Calculated properties

Q: What does r2SCAN+rVV10 give for EuY2Se4 in Pnma?
A: The E_f is -2.26 eV/atom.

Q: What does r2SCAN+rVV10 give for monoclinic C₁₀H₁₂AgN₅O₃ in No. 15?
A: The E_f is -0.13 eV/atom.

Task: estimate the DFT-r2SCAN result for orthorhombic BaRuOF₄ in No. 57.
Answer: E_f -2.81 eV/atom

Q: What does DFT-r2SCAN give for Y3Ga2Ge2 in C2/m?
A: The E_f is -0.84 eV/atom.

Task: estimate the r2SCAN+rVV10 result for rhombohedral Pd₃Au₃Te₈ in No. 166.
Answer: E_f -0.16 eV/atom

Task: estimate the r2SCAN+rVV10 result for tetragonal CsRb₂I₂Br in No. 139.
Answer: E_f -1.81 eV/atom

Q: What does DFT-r2SCAN give for tetragonal ScRhPt₆ in No. 123?
A: The E_f is -0.53 eV/atom.

Q: What does DFT-r2SCAN give for tetragonal Ba₂Ca₄N in No. 139?
A: The E_f is -0.32 eV/atom.

Q: What does r2SCAN+rVV10 give for monoclinic Al₂SnOBr₆ in No. 14?
A: The E_f is -1.48 eV/atom.

Task: estimate the DFT-r2SCAN result for Y8CoIr2 in C2/m.
Answer: E_f -0.37 eV/atom

Task: estimate the DFT-r2SCAN result for monoclinic Ca₂Ag in No. 12.
Answer: E_f -0.21 eV/atom

Task: estimate the DFT-r2SCAN result for trigonal Li₂PaF₆ in No. 162.
Answer: E_f -3.72 eV/atom